Formula, Space group, System, Functional, Remark, Result
Sr2MoAlO6, Fm-3m, "V(O)^{0}, 40-atom simulation cell", HISS, -, total spin moment ms of the cell 6 Bohr magnetons; largest local magnetic moment (spin contribution) 1.372 Bohr magnetons
MgBe2Zn2S5, R3m, -, GGA-PBEsol, -, E_f -1.0 eV atom⁻¹
NaMnBi, P4/nmm, "V(Bi)^{0}, 24-atom simulation cell", mBEEF, doubtful, total spin moment ms of the cell 0.178 Bohr magnetons; largest local magnetic moment (spin contribution) 4.117 Bohr magnetons
CuO2Br, R-3m, "(11-20) surface, 7.9 Å film", GGA-PBEsol, -, specific surface energy 0.5 J/m2
CaAuAl, P4/nmm, "Pb(Al), 1 of 8 replaced", DFT-LDA, -, DOS within ~0.4 eV of EF 0.455 states/eV per atom
LaC8(10-11) slab, P6/mmm, 9.5-Å-thick slab, GGA-PBEsol, -, DOS within ~0.2 eV of EF 0.245 states/eV per atom
Ti6CSb2, Fm-3m, "(101) surface, 9.6 Å film", r2SCAN meta-GGA, -, WF 4.0 eV
NaIn2BiI6, R3, -, N12, -, mean electronic dielectric constant ε∞ 5.096; long-wavelength index of refraction (isotropic average) 2.257